Compound, Case, Functional, Remark, Result
bare Cu(100), "ordered monolayer of the carboxylic acid C13H26O2 (R-COOH → RCOO* + ½ H2, R = dodecyl), 4.51 molecules per nm², 2 per cell", r2SCAN+rVV10 on rev-vdW-DF2 geometries, this kind of calculation missed its lab check; such changes were mostly too negative, work function change upon coating -0.82 eV
Co(0001) (clean surface), "ordered monolayer of the phosphonic acid C2H7O3P (R-PO(OH)2 → RPO3H* + ½ H2, R = ethyl), 3.81 molecules per nm², 1 per cell", optB88-vdW on rev-vdW-DF2 geometries, this kind of calculation missed its lab check; such changes were mostly too negative; noisy by about 0.05 eV, work function change upon coating -1.51 eV
clean TiN(100), "ordered monolayer of the alkyne C10H18 (R-C≡CH → RCC* + ½ H2, R = octyl), 4.48 molecules per nm², 2 per cell", optB88-vdW on rev-vdW-DF2 geometries, this kind of calculation missed its lab check; such changes were mostly too negative; noisy by about 0.05 eV, work function change upon coating 0.73 eV
"Si(100)-(2×1), with one H on each dimer atom", "ordered monolayer of the alkyne C20H38 (Si-H* + R-C≡CH → Si-CH=CHR*, R = octadecyl), 3.38 molecules per nm², 2 per cell", BEEF-vdW on rev-vdW-DF2 geometries, this kind of calculation missed its lab check; such changes were mostly too negative, WF shift vs. uncoated substrate (flat-band vacuum-level step) -0.87 eV
bare α-Al2O3(0001), "ordered monolayer of C6H6O (R-OH → RO* + H*, R = phenyl, H* on a surface anion), 3.41 molecules per nm², 2 per cell", BEEF-vdW on rev-vdW-DF2 geometries, this kind of calculation missed its lab check; such changes were mostly too negative, WF shift vs. uncoated substrate (flat-band vacuum-level step) 0.18 eV
Ag(111) (clean surface), "ordered monolayer of the thiol C11H24S (R-SH → RS* + ½ H2, R = undecyl), 5.56 molecules per nm², 2 per cell", rev-vdW-DF2, this kind of calculation missed its lab check; without the metal adatoms that real thiolates bind; such changes were mostly too negative, work function change upon coating -0.94 eV
Ru(0001) (clean surface), "ordered monolayer of the amine C6H7N (R-NH2 → RNH2*, R = phenyl), 3.17 molecules per nm², 1 per cell", BEEF-vdW on rev-vdW-DF2 geometries, this kind of calculation missed its lab check; such changes were mostly too negative, work function change upon coating -1.95 eV
bare wurtzite ZnO(10-10), "ordered monolayer of the thiol C18H38S (R-SH → RS* + H*, R = octadecyl, H* on a surface anion), 3.98 molecules per nm², 2 per cell", rev-vdW-DF2, this kind of calculation missed its lab check; such changes were mostly too negative, WF shift vs. uncoated substrate (flat-band vacuum-level step) -0.78 eV
bare rutile TiO2(110), "ordered monolayer of the thiol C12H26S (R-SH → RS* + H*, R = dodecyl, H* on a surface anion), 2.61 molecules per nm², 1 per cell", BEEF-vdW on rev-vdW-DF2 geometries, this kind of calculation missed its lab check; sensitive to the slab's thickness; such changes were mostly too negative, WF shift vs. uncoated substrate (flat-band vacuum-level step) -0.68 eV
Pt(111) (clean surface), "ordered monolayer of the thiol C18H38S (R-SH → RS* + ½ H2, R = octadecyl), 4.28 molecules per nm², 2 per cell", r2SCAN+rVV10 on rev-vdW-DF2 geometries, this kind of calculation missed its lab check; such changes were mostly too negative, work function change upon coating -2.24 eV
OH-terminated α-quartz SiO2(0001) with 9.7 geminal OH groups per nm², "ordered monolayer of the aminosilane C15H35NSi (O-H* + R-SiMe2(NMe2) → O-SiMe2R* + HNMe2, R = undecyl), 1.95 molecules per nm², 2 per cell", BEEF-vdW on rev-vdW-DF2 geometries, this kind of calculation missed its lab check; such changes were mostly too negative, WF shift vs. uncoated substrate (flat-band vacuum-level step) -0.88 eV
bare Mo(110), "ordered monolayer of the phosphonic acid C18H39O3P (R-PO(OH)2 → RPO3H* + ½ H2, R = octadecyl), 3.58 molecules per nm², 1 per cell", r2SCAN+rVV10 on rev-vdW-DF2 geometries, this kind of calculation missed its lab check; such changes were mostly too negative, work function change upon coating -1.95 eV
pristine m-WO3(001), "ordered monolayer of the phosphonic acid C12H11O3P (R-PO(OH)2 → RPO3H* + H*, R = biphenyl-4-yl, H* on a surface anion), 3.69 molecules per nm², 2 per cell", BEEF-vdW on rev-vdW-DF2 geometries, "this kind of calculation missed its lab check; such changes were mostly too negative; protons moved, so the layer isn't quite the equation's product", WF shift vs. uncoated substrate (flat-band vacuum-level step) -2.20 eV
bare W(110), "ordered monolayer of the phosphonic acid C11H25O3P (R-PO(OH)2 → RPO3H* + ½ H2, R = undecyl), 3.54 molecules per nm², 1 per cell", optB88-vdW on rev-vdW-DF2 geometries, this kind of calculation missed its lab check; such changes were mostly too negative; noisy by about 0.05 eV, work function change upon coating -2.00 eV
pristine m-HfO2(001), "ordered monolayer of the phosphonic acid C12H11O3P (R-PO(OH)2 → RPO3H* + H*, R = biphenyl-4-yl, H* on a surface anion), 2.53 molecules per nm², 2 per cell", rev-vdW-DF2, "this kind of calculation missed its lab check; such changes were mostly too negative; protons moved, so the layer isn't quite the equation's product; includes a rearrangement of the surface", WF shift vs. uncoated substrate (flat-band vacuum-level step) -0.97 eV
bare Cu2O(111), "ordered monolayer of the carboxylic acid C3H6O2 (R-COOH → RCOO* + H*, R = ethyl, H* on a surface anion), 4.84 molecules per nm², 3 per cell", r2SCAN+rVV10 on rev-vdW-DF2 geometries, "this kind of calculation missed its lab check; such changes were mostly too negative; a non-stoichiometric surface may be more stable; not every molecule is bonded to the surface; protons moved, so the layer isn't quite the equation's product; includes a rearrangement of the surface", WF shift vs. uncoated substrate (flat-band vacuum-level step) -1.20 eV
"4H-SiC(0001), with one OH on each top Si atom", "ordered monolayer of the aminosilane C22H49NSi (O-H* + R-SiMe2(NMe2) → O-SiMe2R* + HNMe2, R = octadecyl), 3.05 molecules per nm², 1 per cell", r2SCAN+rVV10 on rev-vdW-DF2 geometries, this kind of calculation missed its lab check; on the hexagonally stacked one of this polytype's two terraces; such changes were mostly too negative, WF shift vs. uncoated substrate (flat-band vacuum-level step) -0.42 eV
Ir(111) (clean surface), "ordered monolayer of the carboxylic acid C19H38O2 (R-COOH → RCOO* + ½ H2, R = octadecyl), 3.93 molecules per nm², 1 per cell", BEEF-vdW on rev-vdW-DF2 geometries, this kind of calculation missed its lab check; such changes were mostly too negative, work function change upon coating -1.92 eV